{"formula": "Mn1 P3 Pt7 Sr2", "sg": "No. 119", "xc": "r2SCAN", "net magnetization [μB per atom]": 0.37}
{"formula": "Co3 Pt5", "sg": "No. 65", "xc": "r2SCAN", "Co-projected spin moment magnitude from a calculation with spin-orbit coupling [μB]": 2.25, "Pt-projected spin moment magnitude from a calculation with spin-orbit coupling [μB]": 0.40, "total ms (with SOC) [μB per formula unit]": 8.34}
{"formula": "Ir1 Mg4 Rh1 Sn2", "sg": "No. 187", "xc": "r2SCAN", "C11 [GPa]": 193, "C12 [GPa]": 109, "C13 [GPa]": 42.4, "C33 [GPa]": 134, "C44 [GPa]": 42.8}
{"formula": "Au14 Cu1 Si1", "sg": "No. 38", "xc": "r2SCAN", "plasma frequency [eV]": 5.06, "root mean square (RMS) electron velocity on the Fermi surface [×10⁵ m/s]": 7.54, "bulk resistivity × electron mean free path [×10⁻¹⁶ Ω m²]": 15.6, "smallest intraband plasma frequency [eV]": 4.83, "plasma frequency along the direction where it is highest [eV]": 5.43, "figure of merit ρλ along the optimal transport axis [×10⁻¹⁶ Ω m²]": 13.9}
{"formula": "Ni1 S5 Ta1", "sg": "No. 63", "xc": "r²SCAN+rVV10", "Fermi-level DOS including spin-orbit effects [per eV per atom]": 0.21, "atomization energy per atom with SOC [eV atom⁻¹]": 4.66}
{"formula": "As2 Mo2 O12 Sr1", "sg": "No. 14", "xc": "r2SCAN", "energy offset between the first and second valence bands [eV]": 0.00}
{"formula": "Cr3 Li2 Nb1 O8", "sg": "No. 186", "xc": "r²SCAN+U shifted to the HSE06 gap", "direct optical absorption onset E_onset at 1 μm⁻¹ [eV]": 3.56, "computed absorption onset relative to the band gap [eV]": 0.06, "direct optical absorption onset E_onset at 10 μm⁻¹ [eV]": 4.04, "linear absorption coefficient (direct transitions, 589 nm) [per μm]": 0.00, "photovoltaic efficiency limit of a 0.5 μm film from direct optical transitions [%]": 0.9}
{"formula": "Ag2 Fe1 Ge1 S4", "sg": "No. 121", "xc": "HSE06", "computed smallest direct gap [eV]": 2.17}